| Formula | Space group | Method | Mean distance from the In site to its 7 nearest neighbours [Å] |
|---|---|---|---|
| Ca2Pd2InSn3 | Cm | r²SCAN | 3.032 |